Computed values

[r2SCAN meta-GGA] Ba₂RhNpS₆ (C2/m, monoclinic): per-atom electron population of the occupied Ba(5p) states = 6.0, centre of gravity of the occupied Ba 5p states with respect to the top of the valence band = -12.63 eV, per-atom electron population of the occupied Rh(4d) states = 7.9, centre of gravity of the occupied Rh 4d states with respect to the top of the valence band = -2.76 eV, per-atom electron population of the occupied Np(6d) states = 2.8, per-atom electron population of the occupied Np(5f) states = 4.0
[r2SCAN meta-GGA] Pt14CuGa (Amm2): per-atom electron population of the occupied Pt(5d) states = 8.9, centroid of the occupied Pt 5d PDOS (EF = 0) = -3.39 eV, per-atom electron population of the occupied Cu(3d) states = 9.8, centroid of the occupied Cu 3d PDOS (EF = 0) = -2.30 eV, per-atom electron population of the occupied Ga(4s) states = 1.2, centroid of the occupied Ga 4s PDOS (EF = 0) = -7.65 eV
[r²SCAN+rVV10] C₁₆H₃₂In₂N₄ (P1̄, triclinic): per-atom electron population of the occupied N(2p) states = 3.1, centre of gravity of the occupied N 2p states with respect to the top of the valence band = -5.82 eV, per-atom electron population of the occupied H(1s) states = 0.7, centre of gravity of the occupied H 1s states with respect to the top of the valence band = -3.90 eV, per-atom electron population of the occupied In(5s) states = 1.0, centre of gravity of the occupied In 5s states with respect to the top of the valence band = -4.65 eV
[r2SCAN meta-GGA] La₅AgZn₂ (Ibam, orthorhombic): per-atom electron population of the occupied Zn(3d) states = 9.9, centroid of the occupied Zn 3d PDOS (EF = 0) = -7.18 eV
[r²SCAN+rVV10] Y₈CTe₃S₃ (R3̄m, rhombohedral): per-atom electron population of the occupied Y(4d) states = 2.2, per-atom electron population of the occupied C(2p) states = 3.3, centroid of the occupied C 2p PDOS (EF = 0) = -2.56 eV, per-atom electron population of the occupied Te(5s) states = 1.6, centroid of the occupied Te 5s PDOS (EF = 0) = -12.45 eV, per-atom electron population of the occupied Te(5p) states = 4.5
[r²SCAN+U] Li₂MnFe(BO₃)₂ (Cc, monoclinic): per-atom electron population of the occupied O(2p) states = 5.1, centre of gravity of the occupied O 2p states with respect to the top of the valence band = -4.32 eV
[r2SCAN meta-GGA] Rb₃CuGe₄ (Pmmn, orthorhombic): per-atom electron population of the occupied Rb(4p) states = 6.0, centre of gravity of the occupied Rb 4p states with respect to the top of the valence band = -12.01 eV, per-atom electron population of the occupied Cu(3d) states = 9.8, centre of gravity of the occupied Cu 3d states with respect to the top of the valence band = -2.26 eV, per-atom electron population of the occupied Ge(4s) states = 1.6, centre of gravity of the occupied Ge 4s states with respect to the top of the valence band = -7.04 eV
[r2SCAN meta-GGA] TiTa₂Nb (F4̄3m, cubic): per-atom electron population of the occupied Ti(3d) states = 2.8, centroid of the occupied Ti 3d PDOS (EF = 0) = -1.29 eV, per-atom electron population of the occupied Ta(5d) states = 4.1, centroid of the occupied Ta 5d PDOS (EF = 0) = -1.65 eV, per-atom electron population of the occupied Nb(4d) states = 4.4, centroid of the occupied Nb 4d PDOS (EF = 0) = -1.69 eV
[r²SCAN+rVV10] C₄H₆N₈O₄ (Fdd2, orthorhombic): per-atom electron population of the occupied C(2p) states = 2.2, centre of gravity of the occupied C 2p states with respect to the top of the valence band = -6.21 eV, per-atom electron population of the occupied H(1s) states = 0.6, centre of gravity of the occupied H 1s states with respect to the top of the valence band = -7.28 eV, per-atom electron population of the occupied O(2p) states = 4.4, centre of gravity of the occupied O 2p states with respect to the top of the valence band = -2.96 eV
[r²SCAN+rVV10] Tl₅AsSe₄Br₂ (Amm2, orthorhombic): per-atom electron population of the occupied Se(4p) states = 4.4, centre of gravity of the occupied Se 4p states with respect to the top of the valence band = -2.19 eV, per-atom electron population of the occupied Br(4p) states = 5.4, centre of gravity of the occupied Br 4p states with respect to the top of the valence band = -2.26 eV
[r²SCAN+rVV10] C₃₂H₃₆N₂ (P1̄, triclinic): per-atom electron population of the occupied C(2p) states = 2.9, centre of gravity of the occupied C 2p states with respect to the top of the valence band = -5.62 eV, per-atom electron population of the occupied H(1s) states = 0.7, centre of gravity of the occupied H 1s states with respect to the top of the valence band = -6.23 eV, per-atom electron population of the occupied N(2p) states = 3.4, centre of gravity of the occupied N 2p states with respect to the top of the valence band = -4.78 eV
[r2SCAN meta-GGA] CaLaCuAl (F4̄3m, cubic): per-atom electron population of the occupied La(5d) states = 2.6, centroid of the occupied La 5d PDOS (EF = 0) = -1.70 eV, per-atom electron population of the occupied La(4f) states = 0.1, centroid of the occupied La 4f PDOS (EF = 0) = -1.01 eV, per-atom electron population of the occupied Cu(3d) states = 9.8, centroid of the occupied Cu 3d PDOS (EF = 0) = -2.55 eV